Computed values

SrWF6 (P312) by DFT-LDA → volume 15.8 Å³ per atom
Al$_7$Pt (P-1) by EAM (force field) → volume 15.7 Å³ per atom
BrCa$_4$ClH$_6$ (C2/m) by DFT (PBEsol) → volume 14.0 Å³ per atom
Cd6ZnS7 (R3m) by Stillinger-Weber (force field) → volume 24.0 Å³ per atom